Compound  Case  Theory  Remark  Quadrupole coupling C_Q of ¹⁷O [MHz]
melt-quenched amorphous InGaZnO4 (quench rate 270 K/ps)  O atom (bonded to 2 In, 1 Ga and 1 Zn; 3.39 Å from the defect) at an O vacancy holding one H (charge -1; as H on metal; the missing O was bonded to 2 In and 2 Zn; nearest metals Zn at 1.7 Å, Zn at 1.9 Å, In at 2.7 Å, In at 2.7 Å and Ga at 3.2 Å)  LAK on r2SCAN geometries  such values missed their lab check; a learned potential made the glass; metals trap two of the electrons, and in HSE06 such forms are almost never as stable as charge +1; includes a lasting rearrangement of the glass  -1.96